Q: What does r²SCAN give for the bismuth iron sulfide Bi4FeS7 (space group C2/m)?
A: The pressure derivative of the band gap is 7.6 meV/GPa, the computed bandgap volume deformation potential αV is -0.29 eV, the computed volume deformation potential of the minimum direct band gap is -0.92 eV, the slope of ln(magnetic moment) vs. ln(volume) is 0.07 and the inverse volume compressibility is 37.4 GPa.

Task: estimate the r²SCAN result for AgB3O5 (space group Pna21).
Answer: G 58.7 GPa, elastic modulus 153 GPa, Poisson ratio (ν) 0.30, ρ_calc 4.39 g/cm3, inverse volume compressibility 127 GPa and universal anisotropic index 0.60

Q: What does r²SCAN give for YGe (space group Pnma)?
A: The formation energy from the elements is -1.0 eV atom⁻¹.

Task: estimate the r²SCAN result for the La-Pt-Zn compound La3Pt2Zn9 (space group Immm).
Answer: imaginary part of the dielectric constant due to interband transitions at 0.5 eV 90, imaginary part of the dielectric constant due to interband transitions at 0.75 eV 71, imaginary part of the dielectric constant due to interband transitions at 1 eV 50, imaginary part of the dielectric constant due to interband transitions at 1.25 eV 35, imaginary part of the dielectric constant due to interband transitions at 1.5 eV 24 and imaginary part of the dielectric constant due to interband transitions at 2 eV 18

Task: estimate the r²SCAN+U result for the cobalt platinum tantalum oxide CoPtTaO6 (space group P42nm).
Answer: number of electrons in occupied 3d states per Co atom 7.1, occupied Co 3d band center relative to the valence band maximum -2.81 eV, number of electrons in occupied 5d states per Pt atom 7.6, occupied Pt 5d band center relative to the valence band maximum -4.02 eV, number of electrons in occupied 5d states per Ta atom 2.3 and occupied Ta 5d band center relative to the valence band maximum -4.85 eV

Q: What does r²SCAN give for the Mg-Ga-Al compound MgGa12Al6 (space group R-3)?
A: The C11 is 81.4 GPa, the C12 is 57.8 GPa, the C13 is 58.3 GPa, the C33 is 83.1 GPa, the C44 is 7.7 GPa and the C14 is 0.7 GPa.

Task: estimate the r²SCAN result for Zr2PdCu3Al2 (space group P3m1) (remark: metallic, and in good metals electrons carry most of the heat).
Answer: electronic thermal conductivity κe at 300 K estimated using the Wiedemann-Franz law 26 W/mK, K/μ 2.04, longitudinal elastic wave velocity (vl) 5.79 km s⁻¹, vt 3.15 km s⁻¹, average sound velocity 3.51 km s⁻¹, Debye temperature 417 K and κ_min 1.1 W/mK

Task: estimate the r²SCAN result for the yttrium copper tin selenide Y3CuSnSe7 (space group P63).
Answer: pressure derivative of the band gap 26.5 meV/GPa, computed bandgap volume deformation potential αV -1.41 eV, computed volume deformation potential of the minimum direct band gap -1.42 eV and inverse volume compressibility 53.2 GPa

Q: What does r²SCAN give for the Sc-Ni-Ru compound Sc8Ni2Ru (space group C2/m)?
A: The average interband contribution to Im(ε) in the 800–2500 nm range is 27.

Q: What does r²SCAN give for the gold phosphide Au2P7 (space group C2/m)?
A: The density of states effective mass for electrons is 2.1 m₀, the electron effective density of states (Nc) at 300 K is 7.9e+19 cm^-3, the CB1–CB2 separation is 0.05 eV, the effective hole mass is 0.44 m₀, the valence-band density-of-states effective mass is 0.50 m₀ and the effective density of states at the valence band edge at 300 K is 8.8e+18 cm^-3.

Q: What does r²SCAN give for the Ti-Nb-Cu-Au compound TiNbCuAu (space group P4mm)?
A: The incompressibility is 172 GPa.

Task: estimate the r²SCAN result for CuAsTe (space group Pnma).
Answer: DOS at EF with SOC 0.17 per eV per atom

Q: What does r²SCAN+rVV10 give for HgSiAsH (space group P3m1)?
A: The ΔE_hull is 83 meV per atom, the cohesive energy per atom is 2.71 eV atom⁻¹, the ρ_calc is 5.64 g/cm3 and the SOC-corrected formation energy is 0.045 eV atom⁻¹.

Q: What does r²SCAN give for the Sr-Au-Zn-In compound SrAu4ZnIn (space group I-4m2)?
A: The DOS at EF with SOC is 0.36 per eV per atom.

Task: estimate the r²SCAN+rVV10 result for Pt2SnBi2 (space group P21/m).
Answer: hyperbolic window width 0.00 eV and average interband contribution to Im(ε) in the 800–2500 nm range 46

Task: estimate the r²SCAN result for the strontium zirconium oxide SrZrO3 (space group Pnma).
Answer: C44 87.8 GPa, C55 93.2 GPa and C66 94.0 GPa